10H-SiC in P3m1, no. 156, vanadium on the silicon site, site 1c at 2/3 1/3 0.7 by r2SCAN with HSE06 band edges -> transition level above valence band (+1/0) 1.50 eV, transition level below conduction band (+1/0) 1.40 eV, transition level above valence band (0/-1) 2.40 eV, transition level below conduction band (0/-1) 0.50 eV [lab value: SiC (6H, P63mc): defect level above the valence band 1.31 eV (for V, donor), defect level below the conduction band 1.47 eV (for V, donor, Hall effect), defect level above the valence band 2.4 eV (for V, acceptor), defect level below the conduction band 0.66 eV (for V, acceptor, Hall effect)]
YGaS₃ in Ama2, no. 40, hydrogen interstitial defect (Hᵢ) by HSE06 -> transition level above valence band (+1/-1) 2.15 eV, transition level below conduction band (+1/-1) 0.70 eV